DFT results

Formula & Space group & System & Functional & Result \\
\hline
Ti5Ge3 & P63/mcm & neutral Ti vacancy (8-fold site), 32-atom cell & DFT-PBEsol & density of states within about 0.4 eV of the Fermi level 0.770 states/eV per atom \\
NbWCN & P3m1 & - & DFT-PBE & density of states within about 0.4 eV of the Fermi level 0.264 states/eV per atom \\
NbWTa$_{2}$S$_{6}$Se$_{2}$ & #6 & - & PBE+D3(BJ) & density of states within about 0.4 eV of the Fermi level 0.526 states/eV per atom; energy of mixing from WTaS3Se and NbTaS3Se in the Pm structure 3.781 meV/atom \\
HfNbSnS$_{6}$ & #156 & - & DFT (LDA) & density of states within about 0.4 eV of the Fermi level 0.258 states/eV per atom \\